TaNb$_3$Se$_2$ (P4mm), +1.5% (001) biaxial strain; HSE06+D3(BJ); cell volume per atom 17.5 Å³ per atom
PbV2O6 (C222); MACE-MPA-0 (machine-learned potential); cell volume per atom 15.9 Å³ per atom
InAl3P2Sb2 (Cm), +1% biaxial strain in the (001) plane; LDA; cell volume per atom 25.4 Å³ per atom
InGa$_2$N$_2$Sb (Cm); r²SCAN; cell volume per atom 19.1 Å³ per atom